DFT results

Calculations on Al$_2$GaSb$_3$ (space group I-4m2, No. 119) with MS0 yield a volume of 29.5 Å³/atom.
With PBEsol, we obtain for Na2TlBiIBr5 (space group P1) a volume of 34.5 Å³/atom.
With PBEsol, we obtain for PtBa$_2$O$_4$ (space group Pbam, No. 55) a volume of 15.8 Å³/atom.
Calculations on GaMg$_2$AgTe$_4$ (space group I-42m, No. 121) with PET-OMat-S (machine-learned potential) yield a volume of 33.1 Å³/atom.